Computed values

crystal	symmetry	case	theory	remark	bulk modulus B [GPa]	expt.
V2W4C3N3	No. 156	-	PET-OMat-S (machine-learned potential)	-	347	-
W5Mo7	No. 10	-	EAM (force field)	-	293	-
Ta3Ag	No. 65	at p = 8 GPa	EAM (force field)	doubtful: it relaxed to a cell whose proportions differ from the given one's by over 8%	180	-
Ga2Al4AsBi5	No. 156	cell parameters taken from Ga2Al4AsSb5	DFT-PBEsol	-	64	-
Pb2LaTaO6	No. 12	-	MACE-MPA-0 (machine-learned potential)	-	105	-
Y2ScGaN4	Pmmm	-	PET-MAD-S 1.6 (machine-learned potential)	-	169	-
ZrTiMn2Co2	Pc	-	MACE-MPA-0 (machine-learned potential)	-	128	-
BaSr3Pd	I4mm	-	DFT-HSE06	-	14	-
Be4FeGe	F-43m	-	DFT-r2SCAN	-	159	-
YTiVIr2	No. 119	-	PET-OMAD-S (machine-learned potential)	-	160	-
Cu3W13	No. 38	-	PET-MAD-S 1.6 (machine-learned potential)	-	240	-
K2Li2HfTe4	C2/m	-	DFT-PBEsol	-	26	-
MoRu8	I4/mmm	-	DFT-PBEsol	-	333	-
Ti3Pt4Bi4	No. 121	-	PET-OMAD-S (machine-learned potential)	-	110	-
InTlH6	No. 225	-	DFT-PBEsol	-	45	-
B3 titanium monocarbide	-	-	DFT-r2SCAN	-	173	TiC (Fm-3m): bulk modulus 247 GPa (initial value from lattice parameter compression, shock-based marker pressure scale, high-pressure X-ray diffraction)
TiTaNbCo	No. 216	cell parameters taken from TiTaMoCo	DFT-PBEsol	-	214	-
Ti4IrNi3	No. 166	-	DFT-PBEsol	-	190	-
Sc2NbSb	P4/mmm	-	PET-OMat-S (machine-learned potential)	-	82	-
InAl3P4	No. 139	-	DFT-PBEsol	-	101	-
germanium ditelluride (GeTe2)	No. 205	cell parameters taken from PbTe2	DFT-PBEsol	-	13	-
SrCa4Mg	No. 123	-	MACE-MPA-0 (machine-learned potential)	-	19	-
YCoC	P42/mmc	-	DFT-r2SCAN	-	127	-
Lu3Ru2Zn4	No. 12	-	PET-OMat-S (machine-learned potential)	-	79	-
Ca2SeF2	No. 164	cell parameters taken from Ca2SF2	DFT-r2SCAN	-	86	-
AgSeO3	No. 11	-	SevenNet-0 (machine-learned potential)	-	44	-
NbMo2C2	No. 166	-	DFT-PBEsol	-	297	-
BeCdPb2As4	No. 82	-	PET-OMAD-S (machine-learned potential)	-	51	-
RbLiCoSe2	No. 119	cell parameters taken from RbLiCdSe2	DFT-PBEsol	-	14	-
Er2CF2	No. 164	-	SevenNet-0 (machine-learned potential)	doubtful: it relaxed to a cell whose proportions differ from the given one's by over 8%	84	-
Ni2CuS6	No. 12	-	rVV10	-	87	-
MoFe4Au	F-43m	-	MACE-MPA-0 (machine-learned potential)	-	190	-